DFT results

theta-Al₂O₃ (C2/m, #12), gallium-on-aluminum substitution complexed with a hafnium-on-aluminum substitution, charge 0, spin 1/2, on the Al site with 4 O at a mean 1.77 Å and the Al site with 6 O at a mean 1.93 Å, about C1 symmetry, nucleus: Al with 6 O at 1.79 to 2.01 Å, 3.06 Å from the atom with the most spin by DD-PBE0 on HSE06 geometries (remark: this charge is never the stable one) → quadrupole coupling constant CQ(²⁷Al) -7.03 MHz, local spin population from Voronoi analysis 0.011 electrons
2H-AlN, titanium-on-aluminum substitution complexed with the hydrogen interstitial, charge -2, spin 1, about Cs symmetry, nucleus: Al with 4 N at 1.80 to 1.91 Å, 3.15 Å from the atom with the most spin, mean of 2 alike by DD-PBE0 on HSE06 geometries → quadrupole coupling constant CQ(²⁷Al) -6.39 MHz, local spin population from Voronoi analysis 0.009 electrons